Calculations on As on Si's site next to Pt on Si's site in diamond cubic Si in Fd-3m (charge -1, spin 1, about C3v symmetry, nucleus: Si with 4 Si at 2.36 Å, 5.93 Å from the atom with the most spin, mean of 6 alike) with r²SCAN on HSE06 geometries (remark: the ground state is unsure; sensitive to the k-mesh; the isotropic part lacks core polarization) yield an isotropic hyperfine interaction with the ²⁹Si nucleus of -23.9 MHz and an axial spin-dipolar term b of the ²⁹Si A-tensor (A∥ = a$_{iso}$ + 2b) of -2.11 MHz.